Calculated properties

Compound  Space group  Method  Single-crystal elastic constant C44 [GPa]  Poisson's ratio (Hill)  vL (polycrystal) [km s⁻¹]  Transverse wave speed cT in a polycrystalline solid [km s⁻¹]  Debye temperature (elastic) [K]
Al₂CuLiSe₄  I4̄2m  PET-OMat-S (machine-learned potential)  29.59  0.299  4.539  2.431  285.8